| crystal | space group | case | theory | remark | result |
|---|---|---|---|---|---|
| the gas-phase reaction InI3 + HF → InFI2 + HI | - | - | transition-state theory on ωB97M-V | not checked against measurements; the saddle lies below the separated products; the barrier from the reactants' complex may be much higher | log10 of the effective first-order rate constant in s⁻¹ for 100 Pa of coreactant at 200 °C -1.7; log10 of the effective first-order rate constant in s⁻¹ for 100 Pa of coreactant at 300 °C -0.8; log10 of the effective first-order rate constant in s⁻¹ for 100 Pa of coreactant at 400 °C -0.2 |
| amorphous Ga2O3 | - | O atom (bonded to 4 Ga; 2.64 Å from the defect) at an O vacancy holding one H (charge +1; as H on metal; the missing O was bonded to 3 Ga; nearest metals Ga at 1.9 Å, Ga at 2.2 Å, Ga at 2.3 Å, Ga at 3.3 Å and Ga at 3.7 Å) | r2SCAN | not checked against measurements; a learned potential made the glass; without the cell's charged background, about 0.2 eV higher per unit of positive charge; with the core hole its sign may differ | initial-state contribution to the O 1s binding energy shift from the average over O atoms in the defect-free film 0.33 eV; ΔE$_{B}$(O 1s, initial state) with respect to the same site in the defect-free cell 0.35 eV |
| wurtzite GaN with La on 16.7% of the cation sites | - | (0001) film at -1% biaxial strain, one quasi-random Ga40La8N48 cell, uniform polarization reversal through the layered hexagonal structure | LDA | not checked against measurements | energy barrier for polarization reversal 467.1 meV per formula unit; energy of the switched state relative to the initial state, with the dopant sites unchanged 11.0 meV per formula unit; spontaneous polarization P$_{s}$ (half the switched charge along c) 126.7 μC cm⁻² |
| TS for inward diffusion of N at Rh(100) | - | N coverage 1.7 atoms/nm², between the most stable subsurface sites at depths of up to 2.15 Å and 2.15–4.3 Å | rev-vdW-DF2 | - | signed vertical distance of N above the clean slab's top atoms -2.31 Å; minimum N–Rh interatomic distance 1.82 Å; q$_{Bader}$(N) -0.75 e |
| S substituting for Sc at the coincidence interface of Al3Sc(111) with Ru(0001) | - | substituting for Sc 0.6 Å from the interface plane, one solute atom per 0.87 nm², matched at 3:13 surface cells, rotated by 16.1°, Ru strained by 2.7% and 2.7% | r2SCAN | not checked against measurements; an idealized interface, with no sites tried inside the Ru | segregation energy relative to a substitutional site in bulk Al$_{3}$Sc (negative = favorable segregation) -1.03 eV |
| gaseous MoO⁻ | - | quartet, anion of: molybdenum monoxide | ωB97X-D3(BJ) | a ground state's spin is unsure | ZPE 0.059 eV; harmonic wave number ν̃_harm 958 cm⁻¹ |
| Li–Pd pair (neutral atoms, isolated) | - | state: lowest found, energy reference: free atoms | scalar-relativistic Hartree-Fock | not checked against measurements | E$_{int}$ at R = 1.4 Å 4.052 eV; E$_{int}$ at R = 1.5 Å 2.532 eV; E$_{int}$ at R = 1.6 Å 1.514 eV; E$_{int}$ at R = 1.8 Å 0.361 eV |
| In-Ga-Zn oxide (amorphous, 1:2:1 metal atomic ratio) | - | In atom (bonded to 5 O; 3.40 Å from the defect) at an O vacancy holding two H (charge 0; as two H on metals; the missing O was bonded to 1 Ga and 3 Zn; nearest metals Zn at 1.7 Å, Zn at 1.9 Å, Zn at 1.9 Å, Ga at 2.4 Å and In at 3.5 Å) | r2SCAN | such values missed their lab check, which had only other elements; a learned potential made the glass; includes a lasting rearrangement of the glass | quadrupole coupling constant C_Q of ¹¹⁵In 102 MHz; quadrupole asymmetry parameter η 0.83 |
| β-yttrium fluoride | - | point defect Ge$_{Y}$ | HSE06 | - | shortest Ge–F bond length, q = -3 2.24 Å; off-center displacement of Ge (charge state -3) 0.75 Å |
| In-Ga-Zn oxide (amorphous, 5:1:6 metal atomic ratio) | - | O atom (bonded to 4 In; 3.67 Å from the defect) at interstitial H (charge +1; as a hydroxyl; nearest metals Zn at 2.6 Å, Zn at 2.6 Å, In at 2.6 Å, Zn at 2.8 Å and Zn at 2.8 Å) | r2SCAN | not checked against measurements; a learned potential made the glass; includes a lasting rearrangement of the glass; without the cell's charged background, about 0.2 eV higher per unit of positive charge; with the core hole its sign may differ | initial-state contribution to the O 1s binding energy shift from the average over O atoms in the defect-free film 0.49 eV; ΔE$_{B}$(O 1s, initial state) with respect to the same site in the defect-free cell -0.04 eV |
| cristobalite-like germanium diselenide | No. 122 | point defect Sb$_{Se}$, under the most favourable growth conditions for the dopant, Δμ_Sb = -0.09 eV and Δμ_Se = -0.42 eV relative to the elemental phases | r2SCAN+rVV10 with HSE06 band edges | not checked against measurements | formation energy (charge +1, Fermi level at VBM) 0.26 eV; formation energy (charge 0, Fermi level at VBM) 1.02 eV; formation energy (charge -1, Fermi level at VBM) 2.61 eV; formation energy with the Fermi level at midgap 1.02 eV |
| overlayer of Cl atoms on ε-TaN(10$\bar{1}$1) (N termination) | - | 1.12 nm² surface supercell | rev-vdW-DF2 | - | surface work function at 0.9 adsorbates/nm² 4.46 eV; mean atoms-in-molecules (Bader) net charge per adsorbate at 0.9 per square nanometre -0.63 e; surface work function at 3.6 adsorbates/nm² 4.82 eV; mean atoms-in-molecules (Bader) net charge per adsorbate at 3.6 per square nanometre -0.62 e; surface work function at 5.4 adsorbates/nm² 5.55 eV; mean atoms-in-molecules (Bader) net charge per adsorbate at 5.4 per square nanometre -0.57 e |
| InGaZnO$_{4}$ in a low-density amorphous state at 5.24 g/cm³ | - | O atom (bonded to 2 In and 1 Zn; to 1 In and 2 Zn without the defect; 2.77 Å from the defect) at an O vacancy holding one H (charge -1; as H on metal; the missing O was bonded to 1 In and 2 Zn; nearest metals In at 1.7 Å, Zn at 1.8 Å, Zn at 1.9 Å, Zn at 2.5 Å and Zn at 3.2 Å) | HSE06 on r2SCAN geometries | such values missed their lab check; a learned potential made the glass; metals trap two of the electrons, and in HSE06 such forms are almost never as stable as charge +1 | ¹⁷O QCC (C_Q) 6.26 MHz |
| H$_{3}$PO$_{4}$-induced splitting of MoO$_{2}$(OH)-OMoO$_{2}$OH (MoO$_{3}$ model cluster) at its Mo–O bond under aqueous conditions | - | microsolvated by 3 extra waters, 1 mol/L etchant, metal binds the entering ligand first | PBE0-D3(BJ)/SMD//B3LYP-D4 | this method missed its lab check; the metal has fewer neighbors than in many solids, so may react far more easily than its film; the metal may hold too few waters; ωB97M-V's barriers on metals are below measured ones; forms with a further bridge, which can be much lower, were left out | largest free energy barrier at 25 °C measured from the reactants or any preceding minimum 28.5 kJ/mol; log10 of the Eyring rate constant per bond (s⁻¹) at 25 °C and 1 M etchant 7.8 |
| CO$_{2}$ on Cl-terminated Si$_{0.5}$Ge$_{0.5}$(100)-(2×1), with one Cl per dimer atom | - | adsorbed as the whole molecule, 0.82 per square nanometre | HSE06-D3//r2SCAN+rVV10 | not checked against measurements; one random arrangement of the alloy | adsorption energy E$_{ads}$ (negative = exothermic) -0.14 eV |
| In-Ga-Zn oxide (amorphous, 2:2:1 metal atomic ratio) | - | Zn atom (bonded to 4 O; 3.22 Å from the defect) at interstitial H (charge -1; as a hydroxyl; nearest metals Ga at 2.3 Å, In at 2.5 Å, In at 2.7 Å, In at 2.9 Å and Zn at 3.2 Å) | HSE06 on r2SCAN geometries | such values missed their lab check; a learned potential made the glass; metals trap two of the electrons, and in HSE06 such forms are almost never as stable as charge +1 | ⁶⁷Zn quadrupole coupling constant (C_Q) 25.7 MHz |